| crystal | symmetry | system | method | remark | ΔEf [eV/atom] | lab value |
|---|---|---|---|---|---|---|
| TaSTe | R3m | nanosheet, 1L nanosheet | PBE+D3(BJ) | - | -0.59 | - |
| NbMoSi3C5 | Cm | - | PET-MAD-S 1.6 (machine-learned potential) | - | 0.13 | - |
| LiCuAgTeS3I | P1 | - | PBE+D3 | doubtful: it includes the strain energy of another functional's geometry | -0.41 | - |
| LuScSi2O7 | C2 | - | r²SCAN | doubtful: it includes the strain energy of another functional's geometry | -3.47 | - |
| CsCl-type ruthenium monosilicide | Pm-3m | - | GGA-PBE | doubtful: it includes the strain energy of another functional's geometry | -0.60 | RuSi (phase not stated): formation enthalpy -67 kJ/mol (298 K) |
| ferroelectric LiTaO3 | R3c | - | GGA-PBEsol | - | -2.79 | formation enthalpy -1419.2 kJ/mol (hexagonal, 298 K) |
| FeCoNi | Imm2 | - | DFT-LDA | - | 0.03 | - |
| SrSnP | P4/nmm | - | PET-OMAD-S (machine-learned potential) | - | -0.77 | - |
| NiHgAl4 | R-3m | - | DFT-LDA | doubtful: it includes the strain energy of another functional's geometry | -0.33 | - |
| Cd3F2Cl4 | I4/mmm | - | PBEsol+D3(BJ) | - | -1.36 | - |
| HfTiGe2Si2 | C2 | - | PW91 | doubtful: it includes the strain energy of another functional's geometry | -0.41 | - |
| Si2SnGe | P31m | - | GGA-PBE | doubtful: it includes the strain energy of another functional's geometry | 0.10 | - |
| AlIn2NP2 | Pm | - | GGA-PBEsol | - | -0.23 | - |
| InB3N2P2 | Cm | - | r²SCAN | - | -0.07 | - |
| SnSi5C6 | Cm | - | WC | doubtful: it includes the strain energy of another functional's geometry | -0.03 | - |
| ScGaO3 | R3c | - | GGA-PBE | - | -2.63 | - |